| Crystal | System | Theory | Remark | Result |
|---|---|---|---|---|
| adsorbate-free Ru(0001) | Cr atom (in C4CrO4; bonded to 4 C, and to 3 Ru of the surface) of reacted Cr(CO)6 (split into C4CrO4 (on Ru) and 2 × CO (on Ru)), coverage 0.99 per nm² | PBEsol ΔSCF on r2SCAN+rVV10 geometries | not checked against measurements; other products may be lower; less sure for a transition metal in a compound | ΔBE(Cr 2p3/2) vs. Cr bonded to 6 C in gas-phase Cr(CO)₆, after adding the work function Φ of the adsorbate-free surface -2.81 eV |
| amorphous InGaZnO4 | In atom (bonded to 5 O; 3.38 Å from the defect) at an O vacancy (charge +2; the missing O was bonded to 1 Ga and 2 Zn; nearest metals Zn at 1.9 Å, Ga at 2.1 Å, Zn at 2.6 Å, Zn at 2.8 Å and Zn at 3.3 Å) | LAK on r2SCAN geometries | such values missed their lab check, which had only other elements; a learned potential made the glass | ¹¹⁵In C_Q -173 MHz |